formula & space group & method & result \\
\hline
Ba₃CeRe₂N₈ & P3̄m1 & r2SCAN shifted to the HSE06 gap & static refractive index n(0) 2.63; ε_∞ 6.89; index of refraction at 589 nm 2.98; birefringence Δn at long wavelengths 0.075; Δn(589 nm) 0.010; direct absorption onset at α = 1 μm⁻¹ 2.47 eV \\
Ti₃VIr₂ & Pmmm & r2SCAN & plasma frequency 4.00 eV; Fermi-surface rms average of v_F 3.86 ×10⁵ m/s; ρλ 13.0 ×10⁻¹⁶ Ω m²; minimum plasma frequency 2.90 eV; maximum Drude plasma frequency 5.24 eV; product of bulk resistivity and mean free path (ρ_0λ) along the optimal axis 8.12 ×10⁻¹⁶ Ω m² \\